Simulation summary

At the HISS level, CoPt₄Ni₃Si₈ [Pm] shows a density of electronic states g(E) within roughly 0.4 eV on either side of the Fermi level of 0.173 states/eV per atom. According to hybrid DFT (HSE06), Ba₅SnGe₂ [Fmmm] has a density of electronic states g(E) within roughly 0.4 eV on either side of the Fermi level of 0.279 states/eV per atom. At the hybrid DFT (HSE06) level, Ti₂NbPd₈ [C2/m] shows a density of electronic states g(E) within roughly 0.4 eV on either side of the Fermi level of 0.402 states/eV per atom. At the hybrid DFT (HSE06) level, ScZrS [P4/nmm] shows a density of electronic states g(E) within roughly 0.4 eV on either side of the Fermi level of 0.551 states/eV per atom. According to r²SCAN+rVV10, PtPd₆Au₂ [C2/m] has a density of electronic states g(E) within roughly 0.4 eV on either side of the Fermi level of 1.365 states/eV per atom. At the HISS level, a neutral Ir-on-Rh antisite in MgIrRhAl [F-43m] (32-atom cell) shows a density of electronic states g(E) within roughly 0.4 eV on either side of the Fermi level of 0.216 states/eV per atom. At the DFT (PBEsol) level, a substitutional Ga impurity at the Al site (site 3 of 4) in TiNi₂Al₅ [P2/m] (sublattice concentration 1/20) shows a density of electronic states g(E) within roughly 0.4 eV on either side of the Fermi level of 0.611 states/eV per atom. According to GFN1-xTB (tight binding), a neutral Se vacancy defect (site 3 of 5) in HfPt₄Se₁₀ [P-3m1] (45-site supercell) has a density of electronic states g(E) within roughly 0.4 eV on either side of the Fermi level of 0.392 states/eV per atom. According to hybrid DFT (HSE06), a substitutional Ge impurity at the C site (next to 6 Ti) in Ti₃TaC₂ [R-3m] (sublattice concentration 1/8) has a density of electronic states g(E) within roughly 0.4 eV on either side of the Fermi level of 0.534 states/eV per atom. At the hybrid DFT (HSE06) level, W substituting for Ru in Ru2Al3 [I4/mmm] (1 in 10) shows a density of electronic states g(E) within roughly 0.4 eV on either side of the Fermi level of 0.204 states/eV per atom. According to r²SCAN+D3(BJ)-ATM, In substituting for Sn (4-fold site) in Sr2Zn4GaSn3 [P-4m2] (1 in 12) has a density of electronic states g(E) within roughly 0.4 eV on either side of the Fermi level of 0.251 states/eV per atom. According to HISS, a neutral Ta vacancy defect (site 3 of 3) in Ta₃NbV₂C₃ [Cm] (27-site supercell) has a density of electronic states g(E) within roughly 0.4 eV on either side of the Fermi level of 0.305 states/eV per atom. At the DFT (PBEsol) level, a neutral Ag vacancy defect in Ca₄PdAu₂Ag [R-3m] (32-site supercell) shows a density of electronic states g(E) within roughly 0.4 eV on either side of the Fermi level of 0.561 states/eV per atom. According to hybrid DFT (HSE06), a neutral Ni vacancy defect in Ba₄Ni [Fdd2] (30-site supercell) has a density of electronic states g(E) within roughly 0.4 eV on either side of the Fermi level of 0.843 states/eV per atom. According to HISS, TaO [Pm-3m] has a density of electronic states g(E) within roughly 0.4 eV on either side of the Fermi level of 0.159 states/eV per atom. At the hybrid DFT (HSE06) level, Ca₂Pd₆Sb₃ [P-62m] shows a density of electronic states g(E) within roughly 0.4 eV on either side of the Fermi level of 0.252 states/eV per atom. According to DFT (r2SCAN), a substitutional Ba impurity at the Mg site in MgRh₂ [Fd-3m] (sublattice concentration 1/8) has a density of electronic states g(E) within roughly 0.4 eV on either side of the Fermi level of 0.871 states/eV per atom. According to MS1, a neutral Ca vacancy defect (site 3 of 4) in Ca₇Sn₂GeN₂ [Cmmm] (24-site supercell) has a density of electronic states g(E) within roughly 0.4 eV on either side of the Fermi level of 0.396 states/eV per atom. At the HISS level, a substitutional Pb impurity at the Pt site (site 2 of 3) in PtNiAl₃ [P3m1] (sublattice concentration 1/12) shows a density of electronic states g(E) within roughly 0.4 eV on either side of the Fermi level of 0.165 states/eV per atom. According to DFT (r2SCAN), LaY₂Ga₂ [Fmmm] has a density of electronic states g(E) within roughly 0.4 eV on either side of the Fermi level of 0.857 states/eV per atom. At the r²SCAN+SOC level, HfTaS₂Se₂ [P-3m1] shows a density of electronic states g(E) within roughly 0.4 eV on either side of the Fermi level of 0.324 states/eV per atom. According to DFT (LDA), Au substituting for Pd in MgPd2Ag [P4/mmm] (1 in 16) (remark: doubtful: the average over energy may be far from the value at the Fermi level itself, and can even change the other way) has a density of electronic states g(E) within roughly 0.4 eV on either side of the Fermi level of 0.344 states/eV per atom. According to HSE12s, Hf₃Rh₂NiInAl₂ [Cm] has a density of electronic states g(E) within roughly 0.4 eV on either side of the Fermi level of 0.368 states/eV per atom. At the hybrid DFT (HSE06) level, ScUCo3Ge [P63mc] shows a density of electronic states g(E) within roughly 0.4 eV on either side of the Fermi level of 0.494 states/eV per atom.